Computed values

gas-phase dissociation SbMe2(NiPr2)⁻ → SbMe2⁻ + NiPr2 / ωB97M-V//ωB97X-D3(BJ) (remark: not checked against measurements; the ion is at best metastable) / dissociation energy at 0 K 0.73 eV
gas-phase dissociation P(OH)(OiPr)2⁺ → P(OiPr)2⁺ + OH / ωB97M-V//ωB97X-D3(BJ) (remark: not checked against measurements) / dissociation energy at 0 K 2.44 eV
gas-phase dissociation V(tBu)Cl3⁺ (rearranged) → VCl3 + tBu⁺ / ωB97M-V//ωB97X-D3(BJ) (remark: not checked against measurements) / dissociation energy at 0 K 0.22 eV
gas-phase dissociation P(SiMe3)Cl2⁻ → PCl2 + SiMe3⁻ / ωB97M-V//ωB97X-D3(BJ) (remark: not checked against measurements) / dissociation energy at 0 K 3.26 eV
the gas-phase dissociation Zn(OH)(dmap)⁺ (rearranged) → Zn(OH) + dmap⁺ (rearranged), dmap: 1-dimethylamino-2-propoxo / ωB97M-V//ωB97X-D3(BJ) (remark: not checked against measurements) / dissociation energy at 0 K 0.57 eV
the gas-phase dissociation Zr(vinyl)(NMe2)3⁻ → Zr(NMe2)3 + C2H3⁻ / ωB97M-V//ωB97X-D3(BJ) (remark: not checked against measurements; the ion is at best metastable) / dissociation energy at 0 K 2.78 eV
the gas-phase dissociation AlMe2(hmds)⁺ → AlMe2 + hmds⁺ (rearranged), hmds: bis(trimethylsilyl)amido / ωB97M-V//ωB97X-D3(BJ) (remark: not checked against measurements) / dissociation energy at 0 K 2.61 eV
gas-phase dissociation WCl5(NHtBu)⁺ → WCl5⁺ + NHtBu / ωB97M-V//ωB97X-D3(BJ) (remark: not checked against measurements; the ion is at best metastable) / dissociation energy at 0 K 2.00 eV
the gas-phase dissociation Sc(NMe2)2(OH)⁻ → Sc(NMe2)(OH) + NMe2⁻ / ωB97M-V//ωB97X-D3(BJ) (remark: not checked against measurements) / dissociation energy at 0 K 3.40 eV
the gas-phase dissociation MnCp(CO)2(CNMe)⁺ → MnCp(CO)(CNMe)⁺ + CO, CNMe: methyl isocyanide / ωB97M-V//ωB97X-D3(BJ) (remark: not checked against measurements; far from the other functionals; the double hybrid and the other functionals disagree; a ground state's spin is unsure) / dissociation energy at 0 K 0.88 eV
gas-phase dissociation SiCl3(hfac)⁻ → SiCl2(hfac) + Cl⁻, hfac: hexafluoroacetylacetonato / ωB97M-V//ωB97X-D3(BJ) (remark: not checked against measurements) / dissociation energy at 0 K 1.72 eV
the gas-phase dissociation Zr(vinyl)(NMe2)3⁺ (rearranged) → Zr(NMe2)3 + C2H3⁺ / ωB97M-V//ωB97X-D3(BJ) (remark: not checked against measurements) / dissociation energy at 0 K 5.11 eV
the gas-phase dissociation CrO2H(NMe2)⁻ → CrO2H + NMe2⁻ / ωB97M-V//ωB97X-D3(BJ) (remark: not checked against measurements; unsure, as CCSD(T) disagrees; the double hybrid and the other functionals disagree) / dissociation energy at 0 K 4.84 eV
gas-phase dissociation Co(tBu-dad)2⁻ → Co(tBu-dad)⁻ + tBu-dad, tBu-dad: 1,4-di-tert-butyl-1,4-diazabutadiene / ωB97M-V//ωB97X-D3(BJ) (remark: not checked against measurements; spin-contaminated; a ground state's spin is unsure) / dissociation energy at 0 K 3.29 eV
the gas-phase dissociation Co(C2Me2)(CO)2(NO)⁺ → Co(CO)2(NO)⁺ + MeC≡CMe, C2Me2: 2-butyne / ωB97M-V//ωB97X-D3(BJ) (remark: not checked against measurements; far from the other functionals; spin-contaminated) / dissociation energy at 0 K 1.52 eV
gas-phase dissociation SeH(SMe)⁺ → SeH + SMe⁺ (rearranged) / ωB97M-V//ωB97X-D3(BJ) (remark: not checked against measurements) / dissociation energy at 0 K 1.85 eV
gas-phase dissociation Fe(CO)4(NMe3)⁺ → Fe(CO)3(NMe3)⁺ + CO / ωB97M-V//ωB97X-D3(BJ) (remark: not checked against measurements; far from the other functionals; the double hybrid and the other functionals disagree; a ground state's spin is unsure) / dissociation energy at 0 K 0.57 eV
the gas-phase dissociation Cu(nacnac)(CNMe)⁻ → Cu(CNMe)⁻ (as loosely held pieces) + nacnac, CNMe: methyl isocyanide, nacnac: N,N'-dimethyl-2,4-pentanediiminato / ωB97M-V//ωB97X-D3(BJ) (remark: not checked against measurements; the ion is at best metastable; a dipole-bound anion wouldn't show in this basis) / dissociation energy at 0 K 3.16 eV
gas-phase dissociation SnMe(NMe2)⁺ → SnMe + NMe2⁺ (rearranged) / ωB97M-V//ωB97X-D3(BJ) (remark: not checked against measurements) / dissociation energy at 0 K 0.93 eV
gas-phase dissociation Ti(vinyl)(NMe2)3⁺ (rearranged) → Ti(vinyl)(NMe2)2⁺ + NMe2 / ωB97M-V//ωB97X-D3(BJ) (remark: not checked against measurements) / dissociation energy at 0 K 2.12 eV
formation of separated TeH⁻ and NiPr2 from the weakly bound fragment complex TeH(NiPr2)⁻ in the gas phase / ωB97M-V//ωB97X-D3(BJ) (remark: not checked against measurements) / dissociation energy at 0 K 0.41 eV
gas-phase dissociation Mn(EtCp)(OH)⁺ → Mn(OH) + EtCp⁺ / ωB97M-V//ωB97X-D3(BJ) (remark: not checked against measurements; a ground state's spin is unsure) / dissociation energy at 0 K 3.78 eV
gas-phase dissociation Fe(CO)3(NCMe)⁻ (rearranged) → Fe(CO)3⁻ + MeCN, NCMe: acetonitrile / ωB97M-V//ωB97X-D3(BJ) (remark: not checked against measurements; the ion may have a lower form; a ground state's spin is unsure) / dissociation energy at 0 K 1.26 eV